Simulation summary

| compound | space group | theory | atomic volume [Å³/atom] |
|---|---|---|---|
| CuInSnO4 | Imma, No. 74 | DFT (PBEsol) | 13 |
| KP2 | Fd-3m, No. 227 | DFT (LDA) | 19 |